First-principles data

Crystal; Case; Method; Result
gallium nitride (GaN); vacant Ga site neighboring a Sn dopant on a Ga site, charge 0, spin 1, about Cs symmetry, nucleus: Ga with 4 N at 1.93 to 1.95 Å, 1.93 Å from the atom with the most spin, mean of 2 alike; PBEsol on HSE06 geometries; "CQ(⁶⁹Ga) 10.7 MHz; Voronoi spin population of the atom -0.001 electrons"
aluminum oxide (Al2O3); Al primary knock-on atom (PKA), corundum, CN = 6 (O), 190 atoms, 0 K, one run with E_PKA = 39.1 eV, direction [0.22 -0.47 0.25 1], 41° off a PKA-to-ligand vector, impact parameter b = 0.7 Å to Al 2.6 Å ahead; r2SCAN molecular dynamics; "E_pot(t = 3.36 fs) − E_pot(perfect crystal) 3.96 eV; E_pot(t = 4.73 fs) − E_pot(perfect crystal) 8.16 eV; E_pot(t = 7.62 fs) − E_pot(perfect crystal) 18.11 eV; E_pot(t = 11.16 fs) − E_pot(perfect crystal) 21.48 eV; E_pot(t = 15.93 fs) − E_pot(perfect crystal) 15.79 eV; E_pot(t = 24.04 fs) − E_pot(perfect crystal) 14.55 eV"